Simulation summary

- ordered Hf0.75Ti0.25S2 [No. 164], two-dimensional structure, number of layers: 2: r²SCAN E_vac − E_CBM 5.58 eV
- CsRbSnF6(11-20) [No. 156], thickness t = 9.3 Å: PBEsol E_vac − E_CBM 3.09 eV